DFT results

compound & symmetry & case & method & remark & result \\
\hline
(100)-oriented AgGaMg2S4 surface & I-42m, no. 121 & 14.2 Å thin film & r²SCAN & - & computed band gap 1.87 eV \\
O2Ru & Pa-3, no. 205 & Br_O, 1-in-16 replacement & r²SCAN+rVV10 & doubtful: it includes the strain energy of another functional's geometry & substitution energy 4.77 eV \\
(100)-oriented AlBaPdSi2 surface & I-4m2, no. 119 & 4.3 Å thin film & r²SCAN+rVV10 & - & work function 3.26 eV \\
InSe4Y8 & I4/m, no. 87 & - & GGA-PBEsol & without LO-TO splitting & highest zone-center phonon frequency 239 cm-1 \\
ordered MoS0.5SeTe0.5 & C2/m, no. 12 & sheet, layer count 2 & PET-MAD-S 1.6+D3(BJ) (machine-learned potential) & - & cleavage energy 0.46 J/m2 \\
AlSc2Zn & P4/mmm, no. 123 & Y_Sc, 12.5% Y doping & GGA-PBEsol & - & density of states within about 0.4 eV of the Fermi level 0.636 states/eV per atom \\
AlAu2MgZn & P3m1, no. 156 & - & r²SCAN-L & - & density of states within about 0.4 eV of the Fermi level 0.248 states/eV per atom \\
(11-20)-oriented IrRhSi2Zn4 surface & P-6m2, no. 187 & 6.0 Å thin film & HSE & doubtful: it includes the strain energy of another functional's geometry & surface energy 1.57 J/m2 \\
(100)-oriented Ni5Pt2 surface & C2/m, no. 12 & 11.9 Å thin film & r²SCAN & - & net magnetic moment 0.72 μB/atom \\
Bi3InSe6 & Cmc2_1, no. 36 & - & PBEsol+D3(BJ) & - & mean electron effective mass 0.15 m_e \\
CuGa2Pd3 & P4/mmm, no. 123 & Au_Cu, 1-in-4 replacement & HSE & - & density of states within about 0.4 eV of the Fermi level 0.282 states/eV per atom \\
Ca2Cu4Ge3Pt & C222, no. 21 & As_Ge (4-fold site), 1-in-9 replacement & r²SCAN+SOC & - & density of states within about 0.4 eV of the Fermi level 0.376 states/eV per atom \\